At the r²SCAN+rVV10 level, La2SnSe5 [Pbam] shows a La 5d orbital occupancy per atom of 1.8, a La 4f orbital occupancy per atom of 0.2, an occupied La 4f band center relative to the Fermi level of -1.94 eV, a Sn 5s orbital occupancy per atom of 1.3, an occupied Sn 5s band center relative to the Fermi level of -7.86 eV and a Sn 5p orbital occupancy per atom of 2.0.

At the r²SCAN level, CaY5Al4 [P4/mmm] shows an atomic volume of 26.3 Å^3/atom.

At the r²SCAN + spin-orbit coupling level, NiPt6Cu2 [Fmmm] shows a magnetocrystalline anisotropy K of 1.65 MJ/m³ and a MAE of 1.3 meV per magnetic atom.

At the HSE06 level, LiCuPa2S5 [Cmc2_1] shows a theoretical E_g^dir of 0.65 eV.